Crystal	Symmetry	System	Theory	Result
wurtzite zinc selenide	-	applied [11-20]–[1-100] shear of +5.4%	r²SCAN	average nearest-neighbor distance ⟨d_NN⟩ 2.439 angstrom; minimum distance from Se to its nearest neighbors 2.439 angstrom; distance from Se to its farthest first-shell neighbor 2.471 angstrom
KTlS3	Cmc21, orthorhombic	applied [001]–[010] shear of +3.38%	r²SCAN	average nearest-neighbor distance ⟨d_NN⟩ 2.515 angstrom; minimum distance from K to its nearest neighbors 3.135 angstrom; distance from K to its farthest first-shell neighbor 3.658 angstrom
Cd2Al2Se3Te2	P-3m1, trigonal	using the Mg2Al2Se3Te2 cell parameters	HSE06+D3	average nearest-neighbor distance ⟨d_NN⟩ 2.524 angstrom; Cd-site bond length averaged over the 6 nearest neighbours 2.788 angstrom
Al3As2Sb	Cmc21, orthorhombic	using the Ga3As2Sb cell parameters	r²SCAN	average nearest-neighbor distance ⟨d_NN⟩ 2.484 angstrom; Al-site bond length averaged over the 4 nearest neighbours 2.524 angstrom
Sn2Cd2STe2Se	Pm, monoclinic	using the Sn2Ge2STe2Se cell parameters	r2SCAN+rVV10	average nearest-neighbor distance ⟨d_NN⟩ 2.722 angstrom; Cd-site bond length averaged over the 3 nearest neighbours 2.789 angstrom
BaAg4Sb2	R-3m, rhombohedral	using the SrAg4Sb2 cell parameters	PBEsol	average nearest-neighbor distance ⟨d_NN⟩ 2.850 angstrom; Ba-site bond length averaged over the 14 nearest neighbours 3.554 angstrom
Zr2Ir	I4/mcm, tetragonal	applied [100]–[001] shear of +4.5%	r²SCAN	average nearest-neighbor distance ⟨d_NN⟩ 2.760 angstrom; minimum distance from Zr to its nearest neighbors 2.760 angstrom; distance from Zr to its farthest first-shell neighbor 3.766 angstrom
Sc3AlN4	R-3m	+2% biaxial strain in the (0001) plane, other dimensions held	PBEsol	average nearest-neighbor distance ⟨d_NN⟩ 2.204 angstrom; minimum distance from Sc to its nearest neighbors 2.235 angstrom; distance from Sc to its farthest first-shell neighbor 2.241 angstrom
MgCd3Hg2S6	P3m1	+1.6% uniaxial strain along [11-20], other dimensions held	HSE06	average nearest-neighbor distance ⟨d_NN⟩ 2.539 angstrom; minimum distance from Mg to its nearest neighbors 2.466 angstrom; distance from Mg to its farthest first-shell neighbor 2.517 angstrom
Ge2As2Te5	P-3m1, trigonal	-2.25% [11-20] uniaxial strain, lateral dimensions fixed	r2SCAN+rVV10	average nearest-neighbor distance ⟨d_NN⟩ 2.858 angstrom; minimum distance from As to its nearest neighbors 2.798 angstrom; distance from As to its farthest first-shell neighbor 3.002 angstrom
Ni2Cd3	P-3m1	on the lattice of Pd2Cd3	r²SCAN	average nearest-neighbor distance ⟨d_NN⟩ 2.654 angstrom; Ni-site bond length averaged over the 11 nearest neighbours 2.838 angstrom
CaCu4As2	R-3m	+6.75% shear strain between [0001] and [1-100]	r²SCAN	average nearest-neighbor distance ⟨d_NN⟩ 2.488 angstrom; minimum distance from Cu to its nearest neighbors 2.398 angstrom; distance from Cu to its farthest first-shell neighbor 3.186 angstrom